HSE06 on r²SCAN+rVV10 geometries predicts that non-polar orthorhombic HfO₂ (space group Pbcn) doped with 6.25 cat.% Al and charge-balanced by oxygen vacancies on 1.56% of oxygen sites (clamped to the polar phase's (001) plane at -3% biaxial strain, in its own lowest orientation, one quasi-random Hf30Al2O63 cell) (remark: not checked against measurements) has a highest filled level relative to the polar Pca21 film's (aligned at the anions) of -0.43 eV and a lowest empty level relative to the polar Pca21 film's (aligned at the anions) of -0.45 eV.
PBEsol on r²SCAN geometries gives a W dopant on a Ti site in Ti₂CN in I4₁/amd (an ordered alloy) (remark: not checked against measurements) a solution energy (against bulk W and bulk Ti) of 2.31 eV.
transition-state theory with Eckart tunneling on ωB97M-V//ωB97X-D3(BJ) predicts that the gas-phase ligand exchange MoH2Cp2 + AlCl3 → MoH2CpCl + AlCpCl2 (remark: not checked against measurements; the pair may be trapped as a complex) has a log10 of the rate constant in cm³ molecule⁻¹ s⁻¹ (100 °C, high-pressure limit) of -32.2, a log10 of the rate constant in cm³ molecule⁻¹ s⁻¹ (200 °C, high-pressure limit) of -26.9, a log10 of the rate constant in cm³ molecule⁻¹ s⁻¹ (300 °C, high-pressure limit) of -23.9 and a log10 of the rate constant in cm³ molecule⁻¹ s⁻¹ (400 °C, high-pressure limit) of -22.4.
detailed balance with unit sticking on r²SCAN+rVV10//rev-vdW-DF2 predicts that Br atom adsorbed on the Si-terminated NbSi₂(101̄2) surface (remark: the same calculation in rev-vdW-DF2 missed its lab check on binding energies) has a log10 of the desorption rate constant in s⁻¹ (200 °C) of -21.2, a log10 of the desorption rate constant in s⁻¹ (300 °C) of -15.1 and a log10 of the desorption rate constant in s⁻¹ (400 °C) of -10.7.
ωB97X-D3(BJ) gives gaseous Zr(NEtMe)3⁺ (singlet, rearranged, cation of: tris(ethylmethylamido)zirconium) a shortest Zr-N distance of 1.989 Å.
PBEsol predicts that a cluster of 4 Ag atoms on the bare AlN(101̄0) surface (unreacted with the surface) (remark: the same calculation in r2SCAN+rVV10 missed its lab check) has an energy of the heaped or upright form less the flat-lying form of 0.53 eV.
RPBE//rev-vdW-DF2 gives the reaction AlH(CH3)2* + RhCl(PF3)2* → AlH(CH3)2Cl* + Rh(PF3)2* on Al/Rh-terminated RhAl(110) (remark: a bond is so stretched that an adsorbate may be little more than its pieces; the barrier may be far too high, as the path may not begin at the reactant's lowest pose; only an estimate, as no saddle converged) an activation barrier from the separately adsorbed reactants of 1.62 eV.
optB88-vdW//rev-vdW-DF2 gives CH2C(O)CHNC adsorbed on Cu(111) (remark: the same calculation in rev-vdW-DF2 missed its lab check) a formation energy (against CH4(g), NH3(g), H2O(g) and H2(g)) of 7.05 eV.
transition-state theory on r²SCAN+rVV10 gives the reaction Hf(NMe2)4 → C8H23HfN4* + H* (by C-H scission; Hf(NMe2)4 = tetrakis(dimethylamido)hafnium) at a full inhibitor layer of 1,3-dimethylimidazol-2-ylidene (bound by IMe → C5H7N2* + ½ H2; 3.4 per nm²), less one molecule per cell, on bare tungsten(110) (1.48 nm² cell, gas at 10 Pa) (remark: not checked against measurements; assumes that the H is carried off; with estimated vibrations) a log10 of the net rate per site in s⁻¹, ignoring competing reactions (150 °C) of -1.2, a log10 of the net rate per site in s⁻¹, ignoring competing reactions (250 °C) of -2.3 and a log10 of the net rate per site in s⁻¹, ignoring competing reactions (350 °C) of -3.0.
transition-state theory on RPBE//r²SCAN+rVV10 predicts that the reaction BH2* + H* → BH* + H2(g) (elimination from an adsorbed fragment; the group's H leaves with the other site's H) at neighbouring atoms of two dimers in one row (Ge-BH2 and Ge-H) on otherwise H-covered Si(001)-2×1 (2.36 nm² cell) (remark: not checked against measurements; a lower path may exist; other bonds change too; the surface rearranged as it relaxed) has a log10 of the rate constant of crossing the barrier in s⁻¹ (400 °C) of -4.7, a log10 of the rate constant of crossing the barrier in s⁻¹ (600 °C) of -0.3, a log10 of the rate constant of crossing the barrier in s⁻¹ (800 °C) of 2.5 and a log10 of the rate constant of crossing the barrier in s⁻¹ (1000 °C) of 4.4.
transition-state theory on optB88-vdW//r²SCAN+rVV10 gives bis(cyclopentadienyl)ruthenium adsorbed on a full inhibitor layer of acetylacetone (enol) (bound by Hacac → C5H7O2* + ½ H2; 3.4 per nm²) on clean TiN (100) facet (1.78 nm² cell) (remark: not checked against measurements; with estimated vibrations) a Arrhenius activation energy of molecular desorption (250 °C) of 0.60 eV, a log10 of the rate constant of molecular desorption in s⁻¹ (150 °C) of 9.1, a log10 of the rate constant of molecular desorption in s⁻¹ (250 °C) of 10.5 and a log10 of the rate constant of molecular desorption in s⁻¹ (350 °C) of 11.4.
PBE0-D3(BJ)//ωB97X-D3(BJ) gives electron-impact ion-pair formation from gas-phase OsH₃ giving OsH₂⁺ and H⁻ (remark: not checked against measurements) a thermochemical threshold energy at 0 K of 10.66 eV.